Computed values

Within rMS-RPBEl, Ba4Mg3Al [P4/mmm, no. 123] is found to have an electronic DOS in a window of about ±0.2 eV centered on the Fermi energy of 0.848 states/eV per atom. Within MACE-MPA-0 (machine-learned potential), VFe4AlSi2 [R3m, no. 160] (R3m site ordering, fraction of unlike pairs = 25%) is found to have a shear sound speed (polycrystalline) of 4.204 km/s and a Debye temperature from elastic wave velocities of 629.8 K. SrCuNiP2 [C2, no. 5] was studied in optPBE-vdW (remark: doubtful: it includes the strain energy of another functional's geometry), where its heat of formation equals -0.7 eV per atom. LaClAt2 [R3m, no. 160] (+3% (0001) biaxial strain, out-of-plane dimension fixed) was studied in HSE06+D3, where its calculated lowest direct bandgap equals 2.976 eV and its hole conductivity effective mass (directional harmonic mean) equals 0.595 m_e.